Computed values

Y(Al)-Zn(Al) in wurtzite aluminum nitride (No. 186) (charge 0, spin 1/2, about Cs symmetry, nucleus: Y with 5 N at 2.14 to 2.82 Å, part of the defect, 2.17 Å from the atom with the most spin) was studied in HSE06 (remark: the isotropic part lacks core polarization), where its isotropic hyperfine constant a of yttrium-89 equals -10.8 MHz and its A_dip(⁸⁹Y) (A∥ = A_iso + 2A_dip) equals -9.06 MHz. Si on Y's site next to Si on Y's site in cubic Y2O3 (Ia-3) (charge +1, spin 1/2, on the Y site with 6 O at a mean 2.28 Å and the Y site with 6 O at a mean 2.28 Å, about C1 symmetry, nucleus: Y with 6 O at 2.17 to 2.56 Å, with the most spin) was studied in HSE06 (remark: hardly checked against measurements for such a metal; this charge is never the stable one; the orbital term is left out, and may be large; the isotropic part lacks core polarization), where its isotropic hyperfine constant a of yttrium-89 equals -106 MHz and its A_dip(⁸⁹Y) (A∥ = A_iso + 2A_dip) equals -3.13 MHz.